Computed values

| Compound | System | Functional | Remark | Conduction band minimum below the vacuum level [eV] |
|---|---|---|---|---|
| Ga2SeS | sheet, +1% biaxial strain in its plane | r2SCAN | doubtful | 3.8 |
| In$_{2}$Sb$_{2}$S$_{3}$Te$_{2}$Se | 2D sheet | HSE06@PBE | doubtful | 3.8 |
| CrPS$_{4}$ | 2D sheet | HSE06 | - | 4.4 |
| ScSb3Se2Te4 | sheet | PBE | doubtful | 4.0 |
| PtSe2 | sheet | MS2 | - | 4.3 |
| CuBr$_{2}$ | 2D sheet | r²SCAN+rVV10 | doubtful: it relaxed to a cell whose proportions differ from the given one's by over 8% | 6.0 |
| AlNbAs2Br2 | sheet | PBEsol | doubtful | 4.9 |
| In$_{3}$Al$_{2}$GaSe$_{6}$ | 2D sheet | PBEsol | doubtful | 4.3 |
| Bi$_{2}$S$_{3}$ | 2D sheet | LDA | - | 5.6 |
| WMoS$_{3}$Te | 2D sheet | r2SCAN | doubtful | 4.5 |
| GaN | 2D sheet | SCAN | - | 3.0 |
| WSSe | sheet | r²SCAN+rVV10 | doubtful | 3.9 |
| Sc$_{2}$Te$_{3}$ | 2D sheet | PBEsol | - | 4.8 |
| GeSb$_{2}$Se$_{2}$Te$_{2}$ | 2D sheet, biaxial in-plane strain ε = +0.75% | RPBE | doubtful | 5.2 |
| WV$_{2}$MoO$_{10}$ | 2D sheet, biaxial in-plane strain ε = +0.5% | rev-vdW-DF2 | - | 5.7 |
| Zn2PCl | sheet, on the lattice of Zn2PBr | PBE | doubtful | 3.7 |
| GdLaBr$_{6}$ | 2D sheet | HSE06 | - | 3.0 |
| W$_{2}$MoS$_{4}$Se$_{2}$ | 2D sheet, biaxial in-plane strain ε = +4% | RPBE | doubtful | 4.6 |
| Cd$_{3}$Pb$_{2}$SiCl$_{18}$ | 2D sheet | PBEsol+D3(BJ) | - | 6.2 |
| W$_{3}$MoS$_{7}$Te | 2D sheet, biaxial in-plane strain ε = +2.4% | r2SCAN | doubtful | 4.1 |
| SnPtS2Se2 | sheet, +2.4% biaxial strain in its plane | HSEsol | doubtful | 4.9 |
| HfTiAs$_{2}$Br$_{2}$ | 2D sheet, biaxial in-plane strain ε = +1% | PBE | doubtful | 3.9 |
| Pb$_{2}$NBr | 2D sheet | PBE | - | 4.7 |
| HfSnSeS$_{3}$ | 2D sheet, uniaxial ε = +2% along the shortest lattice translation | PBE | - | 6.4 |